1. MgHg4S5 (P3m1): r2SCAN+rVV10 pressure coefficient of the band gap dE_g/dP 15.9 meV/GPa, computed band gap volume deformation potential -0.97 eV, computed change in the smallest direct energy gap per unit volumetric strain -0.97 eV, K 61.2 GPa